Simulation summary

Cd2HgSe2S (Cmc2_1), hydrogen interstitial; r²SCAN+rVV10 with HSE06 band edges; (+1/0) CTL above the VBM 1.19 eV; donor ionization energy (+1/0) 0.01 eV